1. ordered NbAs0.375P0.625 (Cmm2), neutral As monovacancy (site 1 of 2), 32-atom cell: r²SCAN D(E) averaged from about 0.4 eV below to about 0.4 eV above E_F 0.345 states/eV per atom
2. RbMgAgTe2 (I-4m2): DFT-LDA (remark: doubtful) average electronic part of the relative permittivity 6.360, isotropically averaged refractive index n(λ → ∞) 2.522